Calculated properties

We ran r2SCAN+D3(BJ) on InSbS3 (C2/m) (ε_biax = +0.5% in the (100) plane) and found that its energy relative to the unstrained cell is 0.413 meV/atom and its mean in-plane stress, positive in tension is 0.541 GPa.